Calculated properties

the reaction SiI3CH2CHCH2* → SiI2CH2CHCH2* + I* on Si-terminated PtSi(011) (axes b < a < c) was studied in optB88-vdW//rev-vdW-DF2 (remark: the same calculation in rev-vdW-DF2 missed its lab check; the barrier may be too low, as DFT didn't follow the whole path), where its energy barrier for the surface reaction from the adsorbed initial state equals 0.37 eV and its Ea,app (from the gas-phase reactant) equals -1.71 eV.
Within transition-state theory on HSE06-D3(BJ)//r2SCAN+rVV10, the reaction O-H* + AlCl3 → O-AlCl2* + HCl at a full inhibitor layer of (dimethylamino)trimethylsilane (bound by SiMe3(NMe2) + H* → SiC3H9* + C2H7N; 2.8 per nm²) on amorphous SiO2 surface bearing 4.1 OH groups per nm² (1.45 nm² supercell, gas pressure 10 Pa) (remark: not checked against measurements; one patch of a glass that a learned potential made; the slab has a lower form; with estimated vibrations) is found to have a base-10 logarithm of the per-site net rate in s⁻¹ at 150 °C, assuming no competing reactions of -6.0, a base-10 logarithm of the per-site net rate in s⁻¹ at 250 °C, assuming no competing reactions of -5.0 and a base-10 logarithm of the per-site net rate in s⁻¹ at 350 °C, assuming no competing reactions of -4.2.
W substituting for Ga, with H added, near the a-Al2O3/a-InGaZnO4 interface (z = 6.7 Å into amorphous InGaZnO4, with z = 0 at interface 1) was studied in HISS (remark: one site in one model; includes a wider rearrangement of the stack; not checked against measurements), where its H binding energy with EF at the valence band edge of a-InGaZnO4 (free-atom reference, positive = bound) equals 5.90 eV, its binding energy with respect to atomic H (positive = exothermic binding) at EF = EV + Eg/2 of amorphous InGaZnO4 equals 4.13 eV and its energy required to remove the H atom to a free atom, with the Fermi level at the CBM of amorphous InGaZnO4 equals 2.35 eV.
Within optB88-vdW//rev-vdW-DF2, HF/W(110) (remark: the same calculation in rev-vdW-DF2 missed its lab check on binding energies) is found to have a harmonic ΔG_ads at 200 °C, 10 Pa of 0.63 eV, a harmonic ΔG_ads at 300 °C, 10 Pa of 0.83 eV and a harmonic ΔG_ads at 400 °C, 10 Pa of 1.02 eV.
The reaction Si3H8(g) → Si2H5* + SiH3* (dissociative adsorption) at two top atoms that surface each other across a trough (bare Si and bare Si) on otherwise hydrogen-terminated Si(110) surface (periodic surface cell, 1.25 nm²) was studied in r2SCAN+rVV10 (remark: not checked against measurements), where its E_ads before reaction (negative = bound) equals -0.35 eV and its energy of reaction, from isolated reactants to product equals -2.51 eV.
SiCl2I adsorbed on Si-terminated NiSi2(111) was studied in RPBE//rev-vdW-DF2 (remark: the same calculation in rev-vdW-DF2 missed its lab check), where its E_f (vs. HCl(g), SiH4(g), HI(g), H2(g)) equals -2.22 eV.
Within DLPNO-CCSD(T)/CBS//B3LYP-D4 plus ωB97M-V/SMD solvation, Si–Si bond breaking by HCl attack on Si(SiH3)2(OH)-SiH3 in water (cluster model for Si) (3 extra explicit H2O, [preassociated etchant] = 1 M, direct route, no adduct) (remark: this method missed its lab check; the change with temperature is unreliable) is found to have a log10(k_Eyring/s⁻¹) per bond at 80 °C with 1 mol/L pre-associated etchant of -7.5.
Within CCSD(T)//ωB97X-D3(BJ), the bimolecular gas-phase abstraction step OH + Ga(CH3)3 → H2O + Ga(CH2)(CH3)2 (remark: the same calculation in ωB97M-V missed its lab check on activation energies; its basis overbinds saddles with such heavy atoms, so the barrier is probably too low) is found to have an enthalpy of activation at 298 K (doublet pathway, from separated reactants) of -55.8 kJ mol⁻¹.
A V_Si center in sinoite (Si2N2O) (total magnetic moment 0 μB for q = 0 and 1 μB for q = -1, metastable configuration at q = 0) was studied in DD-r2SCAN (remark: a lower electronic state was found; one charge is never the lowest (negative U); the carrier changes its orbital on the way; one vibration describes it poorly; such barriers missed their lab check, and real ones can be far lower), where its Marcus activation energy for electron capture by the defect in charge state 0 equals 1.58 eV, its classical hole-capture energy barrier from the crossing of the configuration-coordinate curves, initial charge -1 equals 0.08 eV and its Marcus barrier height for hole trapping at the defect with charge -1 equals 0.05 eV.
thermal ALD growth of NiAl (Ni(PF3)4 → AlH3(N(CH3)3)) on NiAl(110) with mixed Al/Ni termination (doses: 10 Pa for 2 s then 100 Pa for 10 s, with 5 s purges) was studied in a mean-field microkinetic model on r2SCAN+rVV10//rev-vdW-DF2 (worse than guessing on published processes) (remark: this model missed its lab check; the cycles deposit an excess of the co-reactant's metal; the co-reactant alone keeps depositing its own metal), where its net Al growth per cycle at 200 °C equals 510 atoms/nm² and its net Ni growth per cycle at 200 °C equals 0.00 atoms/nm².
the product complex of the gas-phase abstraction NbF5 + SiCl3 → NbF4 + SiCl3F (doublet) was studied in ωB97M-V//ωB97X-D3(BJ) (remark: not checked against measurements), where its 298 K enthalpy referenced to the isolated reactants equals -165.4 kJ mol⁻¹.
An In atom (bonded to 6 O at 2.04 to 2.36 Å) in In-Ga-O in the amorphous phase (In:Ga at. ratio 3:1) (no defects, quench #1) was studied in r2SCAN with semicore states (remark: such values missed their lab check, which had only other elements; a learned potential made the glass), where its C_Q(¹¹⁵In) equals -341 MHz.
the bimolecular gas-phase abstraction step SiH3 + GeCl2 → SiH3Cl + GeCl was studied in transition-state theory with Eckart tunneling on CCSD(T)//ωB97X-D3(BJ) (remark: this method's rates of abstraction were about tenfold off measurements; overstated, as the saddle lies below the reactants; its basis overbinds saddles with such heavy atoms, so the barrier is probably too low), where its log10 of the high-pressure-limit rate constant (cm³ molecule⁻¹ s⁻¹) at 100 °C equals -9.9, its log10 of the high-pressure-limit rate constant (cm³ molecule⁻¹ s⁻¹) at 200 °C equals -10.6, its log10 of the high-pressure-limit rate constant (cm³ molecule⁻¹ s⁻¹) at 300 °C equals -11.0 and its log10 of the high-pressure-limit rate constant (cm³ molecule⁻¹ s⁻¹) at 400 °C equals -11.3.
Within B2GP-PLYP-D3(BJ)//ωB97X-D3(BJ), the gas-phase dissociative ionization e⁻ + MnBr(CO)5 → MnBr(CO)4⁺ + CO + 2 e⁻ (remark: not checked against measurements) is found to have a reaction threshold energy from thermochemistry at 0 K of 9.95 eV.
An ordered monolayer of the thiol C11H24S (R-SH → RS* + ½ H2, R = undecyl) on uncoated TiN(100) substrate (3.74 molecules per square nanometre, with 1 in the computational cell) was studied in rev-vdW-DF2, where its N_gauche in the tails equals 0 per cell, its mean count of surface attachment bonds equals 2 per molecule and its average S(molecule)–Ti(surface) bond distance equals 2.63 Å.
Within RPBE//rev-vdW-DF2, Al(N(CH3)2)3Cl adsorbed on Al/Rh-terminated RhAl(110) (remark: the same calculation in rev-vdW-DF2 missed its lab check) is found to have an E_f [Al(s)/CH4(g)/NH3(g)/HCl(g)/H2(g) references] of 5.45 eV.
Within r2SCAN+rVV10 on rescaled PBEsol geometries, the step edge parallel to [-12-10] between (10-10) terraces of Ru in P63/mmc, no. 194 (one-layer step derived from non-reconstructed vicinal (20-21), 8.5 Å terraces capped by a narrowly spaced plane pair, energetically preferred edge termination at the PBEsol level, its lowest-coordination site being Ru with 8 nearest neighbors) (remark: this method missed its lab check) is found to have a formation energy per step-edge period of 296 meV and a ledge energy per unit length of 109.8 meV/Å.
A surface N atom (bonded to 2 H and Si, and to O of the adsorbate; level with the adsorbate-free surface's top heavy atom) beside adsorbed atomic O on β-Si3N4(0001) slab terminated by 6.0 NH2 and 6.0 NH per square nanometer of surface (adsorbed at an areal density of 0.67/nm²) was studied in HSE06 ΔSCF on r2SCAN+rVV10 geometries (remark: its lab check passed, but had no case like this; at best metastable, as a reacted form is lower), where its N 1s binding energy (referenced to the vacuum level of the adsorbate-free surface, calibrated to one measured line) equals 405.59 eV and its ΔBE(N 1s) vs. the substrate peak equals 5.15 eV.
Within scalar-relativistic CCSD(T), a pair of neutral Tc and Hf atoms in vacuum (lowest-energy state found, zero impact parameter, as a function of c.m. collision energy) (remark: not checked against measurements; lacks spin-orbit coupling, which matters here; less sure, as one determinant describes the pair poorly) is found to have a closest-approach distance at 1 eV of 1.669 Å, a closest-approach distance at 3 eV of 1.620 Å, a closest-approach distance at 10 eV of 1.509 Å and a closest-approach distance at 30 eV of 1.354 Å.
Within PBEsol + Landauer transport, the fcc Rh Σ3(111)[1-10] symmetric tilt GB (coherent twin) with Mn solute (substitutional at Rh site, 1.33 solute atoms/nm²) (remark: the same calculation in r2SCAN missed its lab check on pure metals' clean boundaries; what a magnetic solute adds depends strongly on the functional; may not be converged) is found to have a spin-up channel area-specific resistance of 0.193 fΩ m² and a specific resistance for spin-down electrons of 0.288 fΩ m².
cyclo[CH(SiCl3)CHCHCHCH] adsorbate on the Si-terminated (111) surface of CoSi2 was studied in detailed balance with unit sticking on optB88-vdW//rev-vdW-DF2 (remark: the same calculation in rev-vdW-DF2 missed its lab check on binding energies), where its log10 k_des (s⁻¹) at 200 °C equals 9.4, its log10 k_des (s⁻¹) at 300 °C equals 10.8 and its log10 k_des (s⁻¹) at 400 °C equals 11.8.
The Al_Zn–Mg_Zn complex in ZnGaInO4 in P2/m, no. 10 (row-ordered Ga/Zn, charge state +1) was studied in DFT (r2SCAN) (remark: such values missed their lab check), where its O 1s EB(defective) − EB(pristine) in the initial-state picture for an atom 1.0 Å from the defect centre equals 0.17 eV, its O 1s EB(defective) − EB(pristine) in the initial-state picture for an atom 2.4 Å from the defect centre equals 0.57 eV, its O 1s EB(defective) − EB(pristine) in the initial-state picture for an atom 2.5 Å from the defect centre equals 0.36 eV, its ΔEB(O 1s) relative to the perfect crystal (initial state, mean of 2 atoms 2.6 Å from the defect centre) equals 0.01 eV, its O 1s binding energy shift from the defect-free crystal in the initial-state approximation, for one atom 2.7 Å from the defect centre (lower value of 2 site types at this distance) equals 0.51 eV and its initial-state O 1s core-level binding energy shift relative to the pristine crystal for an atom 2.7 Å from the defect center (higher value of 2 inequivalent site types at that distance) equals 0.78 eV.
Within r2SCAN+rVV10, XeF2 on amorphous HfO2 with 6.7 OH/nm² (undissociated, 0.84 molecules/nm²) (remark: one small patch, and a learned potential made the glass; at best metastable, as a reacted form is lower in r2SCAN+rVV10) is found to have a total Bader charge summed over the adsorbate atoms, net of nuclear charge of -0.03 e and an adsorbate-induced shift of the vacuum level of -0.20 eV.
Within ωB97M-V/SMD//B3LYP-D4 with 12 explicit outer waters, the aqueous equilibrium [In(H2O)6]³⁺ + C6H5O7³⁻ ⇌ [In(C6H5O7)(H2O)4] + 2 H2O (ligand, in any protonation state: citrate) (remark: this method missed its lab check; the method's mean absolute error on like measurements is 1.8 log units) is found to have a log K for binding at 25 °C of 13.1 and a ΔG° of reaction at 25 °C of -74.8 kJ mol⁻¹.